We ran RPBE + transition-state theory with r²SCAN vibrations on the Ti adatom on TiSi2(011) (C54 phase, Si-terminated) (top atoms shifted to the lowest form found in the cut's own cell, with a the shortest axis and c the longest) (remark: the same calculation in r2SCAN missed its lab check on pure metals' adatoms; its lowest form is Si vacancy plus Si adatom plus Ti adatom; a lower path may exist; a lower form of the defect may exist; uses lower magnetic states in which it wasn't relaxed; this form of the face wouldn't be stable in equilibrium) and found that its base-10 logarithm of the defect diffusion coefficient (cm²/s) parallel to [-100] at 300 °C is -12.7, its lg(δD) for surface mass transport parallel to [-100], δD in cm³/s, T = 100 °C, stoichiometric crystal is -32.2, its lg(δD) for surface mass transport parallel to [-100], δD in cm³/s, T = 300 °C, stoichiometric crystal is -24.3 and its lg(δD) for surface mass transport parallel to [-100], δD in cm³/s, T = 400 °C, stoichiometric crystal is -22.1.
We ran r²SCAN+rVV10 on wurtzite ZnO alloyed with Cd at 25% of the cation sites ((0001) layer under equibiaxial strain of +3%, one Zn36Cd12O48 special quasi-random cell, domain-wall-free polarity inversion through the h-BN-like layered structure) (remark: this method missed its lab check; real films switch at far lower fields) and found that its theoretical intrinsic coercivity from the steepest slope of the polarization-reversal path, forward is 13.9 MV/cm and its intrinsic coercive field from the maximum slope of the switching path, backward is 13.7 MV/cm.
When an In atom (bonded to 5 O; 2.59 Å from the defect) at interstitial H (charge -1; as a hydroxyl; nearest metals Ga at 2.4 Å, Ga at 2.5 Å, In at 2.6 Å, Ga at 3.0 Å and Ga at 3.1 Å) in In-Ga-O in the amorphous phase (In:Ga at. ratio 1:5) is calculated with r2SCAN (remark: such values missed their lab check, which had only other elements; a learned potential made the glass; metals trap two of the electrons, and in HSE06 such forms are almost never as stable as charge +1), the C_Q(¹¹⁵In) is -243 MHz and the η (EFG) is 0.53.
When a Cl atom (in Cl3MoO; bonded to Mo, and to Rh of the surface; one of 2 alike) of the adsorbed product of the step MoOCl4 → MoOCl3* + Cl* on adsorbate-free Rh (111) facet (θ = 1.01 nm⁻²) is calculated with r²SCAN on r²SCAN+rVV10 geometries (remark: the product may have lower forms), the atoms-in-molecules (AIM) charge on Cl in the ground state is -0.51 e, the Bader atomic charge q(Cl) in the core-hole final state, hole charge counted is -0.01 e, the Bader electrons gained by the adsorbate upon core-hole creation (overestimates the charge transfer) is 0.72 and the max–min spread in initial-state Cl 2p3/2 chemical shifts among like atoms is 0.16 eV.
We ran r2SCAN on migration of the Au interstitial in RuSi (#221) and found that its local magnetic moment on Au in the most stable configuration is 0 Bohr magnetons, its relaxation volume in the lowest-energy state is 30.3 Å^3, its shortest Au-Si distance in the lowest-energy state is 2.60 Å and its shortest Au-Ru distance in the lowest-energy state is 2.68 Å.
We ran B3LYP-D4/C-PCM with no outer waters on aqueous [Sc(C6H4O2)2(H2O)2]⁻ (distorted octahedral, singlet, ligand bound by 4 phenolic O; ligand, in any protonation state: catecholate) and found that its largest harmonic vibrational wave number ν̃ is 3833 cm⁻¹.
When the Mg–vacancy pair moving on the Au sublattice in face-centered cubic Au (path: the lowest for long-range travel) is calculated with PBEsol, the migration barrier E_m is 0.63 eV.
When a substitutional Be impurity at the C site in 4H-SiC (4H polytype, charge +3, spin 1/2, on the quasi-cubic site of C, about C1 symmetry, nucleus: Si with 3 C at 1.85 to 1.88 Å, with the most spin) is calculated with HSE06 (remark: the isotropic part lacks core polarization), the weakest principal silicon-29 hyperfine coupling is -119 MHz, the middle principal silicon-29 HFC value by magnitude is -121 MHz and the ²⁹Si A-tensor eigenvalue of greatest magnitude is -203 MHz.
We ran ωB97M-V/SMD//B3LYP-D4 on the TS1 structure on the aqueous-phase pathway for Al–O scission of AlF2(H2O)-OAl(OH)2(H2O) (a molecular model of Al2O3) by the HF2⁻ anion (3 further explicit waters, etchant at 1 mol/L, a path on which the metal first binds the new group; at this point: Al-F forms and 2 H transfers) and found that its Wiberg bond order (WBO) of the aluminum–oxygen bond to the leaving group is 0.38, its IAO partial charge of the central Al is 1.51 e, its IAO-derived partial atomic charge on the O being displaced is -0.91 e and its bond order (Wiberg) of the nascent Al–F bond is 0.12.
We ran HSE06 on the complex formed by a substitutional S impurity at the N site and a Ga vacancy in wurtzite GaN (spin magnetic moments of 1 and 0 μB in charge states -1 and -2, respectively) and found that its generalised configuration coordinate offset ΔQ between the -1 and -2 charge states is 1.64 amu^½ Å and its maximum atomic displacement between charge states -1 and -2 is 0.11 Å.
We ran LAK on r²SCAN geometries on an O atom (neighbours Ga at 1.91 Å (which has 3 O), Ga at 2.06 Å (6 O), In at 2.16 Å (4 O), In at 2.29 Å (6 O); 3.27 Å from the defect) at an O vacancy holding one H (charge -1; as H on metal; the missing O was bonded to 1 In, 2 Ga and 1 Zn; nearest metals Ga at 1.8 Å, In at 1.9 Å, Ga at 2.3 Å, Zn at 2.3 Å and Ga at 3.5 Å) in amorphous In-Ga-Zn oxide (In:Ga:Zn = 3:2:1) (remark: such values missed their lab check; a learned potential made the glass; metals trap two of the electrons, and in HSE06 such forms are almost never as stable as charge +1) and found that its nuclear quadrupole coupling constant C_Q of ¹⁷O is 2.65 MHz and its η (EFG) is 0.23.
When a surface Zn atom (bonded to 3 O, and to Cl of the adsorbate; level with the adsorbate-free surface's top heavy atom; one of 3 alike) beside the adsorbed product of the step SiCl3* → SiCl2* + Cl* (earlier: Si2Cl6 dissociates at its bond to SiCl3; SiCl3 = trichlorosilyl) on pristine (10-10)-oriented slab of wurtzite-phase ZnO (θ = 0.75 nm⁻²) is calculated with HSE06 ΔSCF on r²SCAN+rVV10 geometries (remark: its lab check passed, but had no case like this; its calibration, in a metal, may not carry over; the product may have lower forms), the Zn 2p3/2 core-level binding energy (CLBE, from the surface's pre-adsorption vacuum level, aligned to one measured peak) is 1026.40 eV.
We ran r²SCAN+rVV10 with HSE06 band edges on Zn on Mo's site in 2H-MoTe2 (P63/mmc) (remark: a charge may not be stable) and found that its ε(2+/+) − E_v is 0.10 eV, its E_c − ε(2+/+) is 1.09 eV, its ε(-/2-) − E_v is 0.90 eV and its E_c − ε(-/2-) is 0.29 eV.
We ran r²SCAN on r²SCAN+rVV10 geometries on intact adsorbed Zr(NEtMe)4 on bare monoclinic ZrO2(-111) (coverage 0.75 per nm²) and found that its adsorption-induced vacuum level shift ΔE_vac (relative to the surface without adsorbate) is -0.62 eV.
We ran RPBE//rev-vdW-DF2 on the reaction Co(acac)* + H* → Co* + Hacac* on Co/Si-terminated CoSi2(110) (Hacac: acetylacetone (enol), acac: acetylacetonate) (remark: this method puts whole depositions too far uphill) and found that its Δ_rE for separately adsorbed species is -0.23 eV.
When a substitutional Au impurity at the Al site in 2H-AlN (charge +1, spin 3/2, about C3v symmetry, nucleus: Al with 4 N at 1.87 to 1.89 Å, 3.17 Å from the atom with the most spin, mean of 6 alike) is calculated with HSE06, the spin-up minus spin-down electron count in the atom's Voronoi cell is 0.006 electrons, the integrated s spin density inside the atomic PAW sphere is -0.001 electrons, the N_p↑ − N_p↓ in the atom's PAW sphere is -0.002 electrons and the atomic d spin population ρ_d (PAW sphere) is 0.004 electrons.
When a Zn atom (bonded to 4 O at 1.86 to 2.02 Å) in amorphous In-Ga-Zn oxide (In:Ga:Zn = 2:1:2) (defect-free, quenched sample 6) is calculated with HSE06 on r²SCAN geometries (remark: such values missed their lab check; a learned potential made the glass), the ⁶⁷Zn NMR quadrupolar coupling parameter C_Q is -24.3 MHz.
We ran DD-r²SCAN + one-dimensional multiphonon theory with HSE06 coupling on an As-vacancy complex in diamond (C) (spin magnetic moments of 1 and 0 μB in charge states 0 and -1, respectively) (remark: from an extrapolated curve; other routes probably dominate; such values missed their lab check badly, and real capture can be far faster) and found that its direct NMP hole capture cross section, 300 K, charge state -1 is 1.7e-23 cm².
We ran r²SCAN ΔSCF on r²SCAN+rVV10 geometries on an O atom (bonded to C, and to 2 Ta of the surface) of intact adsorbed hexafluoroacetylacetone (enol) on adsorbate-free Ta (110) facet (θ = 0.81 nm⁻²) (remark: not checked against measurements) and found that its core-level O 1s binding-energy shift (relative to O bonded to C in gaseous Hhfac, after adding the adsorbate-free surface's work function) is -2.11 eV, its initial-state part of the O 1s shift (relative to O bonded to C in gaseous Hhfac, after adding the adsorbate-free surface's work function) is 0.85 eV and its final-state (screening) part of the O 1s shift (relative to O bonded to C in gaseous Hhfac, after adding the adsorbate-free surface's work function) is -2.96 eV.
We ran RPBE on r²SCAN geometries on a substitutional vanadium impurity at the Si site in NiSi (#62) (remark: not checked against measurements) and found that its solution energy of V relative to bulk V and bulk Si is 1.58 eV.
We ran rev-vdW-DF2 on the reaction MoO2Cl2* + Si* → MoO2Cl* + SiCl* on Si-terminated Mo3Si(110) precovered with 11.8 O per nm² (in-plane cell area 1.35 nm²) (remark: this method missed its lab check on clean surfaces' barriers; the layer has a lower arrangement that the search missed; the barrier may be too high, as the path starts above the reactants' lowest state; the surface itself rearranges; the layer rearranges into a higher form than its reference, and a lower one may exist) and found that its transition-state destabilization relative to the clean surface, both energies referenced to the gas (positive = less stable) is 5.10 eV.
When the complex formed by a substitutional Hf impurity at the La site and a substitutional Hf impurity at the La site in hexagonal La2O3 (charge -1, spin 1/2, about C1 symmetry, nucleus: O with 4 La at 2.32 to 2.39 Å, 4.5 Å from the atom with the most spin) is calculated with r²SCAN on HSE06 geometries (remark: this charge is never the stable one; the cell is far too small for this state; in a test radical the isotropic part was over 25% off the all-electron value), the isotropic ¹⁷O hyperfine constant A_iso is -4.02 MHz and the anisotropic ¹⁷O hyperfine coupling constant b (A∥ = a + 2b) is -3.68 MHz.
When the ligand transfer F* + AlH(CH3)2 → H* + AlF(CH3)2, which hands H to a top In atom (originally bonded to 3 O and 3 F) on fluorinated bixbyite In2O3(111) with 3.4 F/nm² (surface area of 1.78 nm² per cell) is calculated with RPBE//r²SCAN+rVV10 (remark: r2SCAN+rVV10 missed its lab check on barriers; a higher saddle may lie on the way; a lower path may exist; the barrier may be largely the molecule's release from another site), the energy of the transition state relative to the isolated reactants is -0.38 eV and the reverse barrier from the adsorbed products is 0.42 eV.
We ran HSE06 on r²SCAN geometries on an In atom (bonded to 6 O; to 5 O without the defect; 2.66 Å from the defect) at an O vacancy (charge +2; the missing O was bonded to 2 In and 1 Ga; nearest metals In at 2.0 Å, Ga at 2.1 Å, In at 2.7 Å, Zn at 3.1 Å and Ga at 3.1 Å) in amorphous oxide with a metal composition of In:Ga:Zn = 4:1:1 (remark: such values missed their lab check, which had only other elements; a learned potential made the glass) and found that its C_Q(¹¹⁵In) is -281 MHz.
We ran B3LYP-D4/C-PCM on the fourth transition state in the aqueous cleavage of the Si-As bond of SiF3-AsH2 (a cluster model of arsenic-doped silicon) by OH⁻ (3 further explicit waters, etchant at 1 mol/L, associative path; at this point: H transfer) and found that its Si(central)–As(leaving) bond length is 4.466 Å and its abs(ν_imag) is 434 cm⁻¹.
When Hf0.75Zr0.25O2, tetragonal, S.G. P42/nmc, 3.12% of cation sites occupied by Si (zero external stress, random alloy modelled by one Hf23Zr8SiO64 SQS) is calculated with r²SCAN+rVV10 (remark: not checked against measurements; the tetragonal cell is distorted, and is tetragonal only on average; the atoms moved further after the cell was relaxed, which leaves some stress), the calculated band gap (counting any defect levels) is 4.66 eV.
When V_O with 2 N substituting for 2 adjacent O, near the amorphous Al2O3/amorphous SiO2 interface (at a depth of 0.6 Å in amorphous Al2O3 from interface 1) is calculated with HSE06 (remark: one site in one model; the glass itself may hold the carrier; includes a wider rearrangement of the stack; this method missed its lab check), the -1/-2 trap level above the valence band edge of amorphous Al2O3 is 5.18 eV.
When PtCoO2 (R-3m) (delafossite structure, in tension along [10-10], other stresses relaxed) is calculated with RPBE (remark: not checked against measurements), the engineering strain at the peak of the tensile stress–strain curve is 17.5 %.
When gaseous Hf(OMe)4(PMe3) (name: tetramethoxo(trimethylphosphine)hafnium) is calculated with ωB97X-D3(BJ), the length of the shortest bond between central Hf and ligand O is 1.955 Å, the largest Hf–O separation between centre and ligand is 1.988 Å, the distance between Hf and P is 2.776 Å, the smallest O–Hf–O bond angle is 99 °, the maximum O-Hf-O angle is 117 ° and the smallest angle subtended at hafnium by its oxygen and phosphorus neighbours is 77 °.
We ran RPBE//r²SCAN+rVV10 on the etch step CF3I(g) → CF3 (on 1 Al and 1 O) + I (on 2 Al) (CF3I breaking its C-I bond) on bare α-Al2O3(1-102) (1.22 nm² cell) (remark: not checked against measurements) and found that its ΔE‡ relative to the adsorbed reactants is 1.91 eV, its E(TS) − E(separated reactants) is 2.11 eV, its backward barrier is 2.85 eV and its effective activation energy E_a,eff (greatest rise from any state to any later state) is 2.11 eV.
When the reaction O-H* + O-La(C5H5)2* → (O)2La(C5H5)* + CpH (later ligand exchange; following O-H* + LaCp3 → O-La(C5H5)2* + CpH; the grafted La is bonded to one O and two OH of the surface) on amorphous SiO2 with 4.1 OH per nm² (1.45 nm² cell) is calculated with r²SCAN+rVV10 (remark: one patch of a glass that a learned potential made), the newly formed La–O bond distance in the final state is 2.22 Å.
We ran r²SCAN+rVV10 on Sr/Ta co-substituted Pca2₁ Hf0.5Zr0.5O2 (Sr on 3.12% of cation sites, Ta on 6.25% of cation sites) (cell relaxed to zero stress, single Zr15Hf14Ta2SrO64 SQS, all units switched together via the tetragonal structure) and found that its average anion displacement relative to the cations is 0.576 Å and its effective charge per anion over the polarisation reversal path is -1.96 e.